Calculated properties

## Ba2P2Se6 (P21/c)
r2SCAN+rVV10 results
vibrational contribution to the free energy at 50 K: 31 meV/atom
vibrational contribution to the free energy at 100 K: 25 meV/atom
vibrational contribution to the free energy at 200 K: 1 meV/atom
vibrational contribution to the free energy at 298 K: -34 meV/atom
vibrational contribution to the free energy at 600 K: -182 meV/atom
vibrational contribution to the free energy at 1000 K: -438 meV/atom

## Er2O2(CN2) (P-3m1), holes
r2SCAN + spin-orbit coupling results
thermopower S with 1e+18 carriers/cm³ at 600 K: 794 uV/K
thermopower S with 1e+19 carriers/cm³ at 600 K: 596 uV/K
thermopower S with 1e+20 carriers/cm³ at 600 K: 398 uV/K
thermopower S with 1e+21 carriers/cm³ at 600 K: 203 uV/K